{"formula": "SrGeV2O8", "sg": "C2/c, #15", "xc": "r2SCAN meta-GGA", "frequency of the highest phonon mode [cm-1]": 1021, "frequency of the highest longitudinal optical (LO) mode at the Γ point [cm-1]": 1021, "centroid of the phonon DOS [cm-1]": 407, "Debye temperature θD from the average phonon frequency [K]": 781, "largest phonon band gap [cm-1]": 147, "zero-point vibrational energy [meV/atom]": 75.7}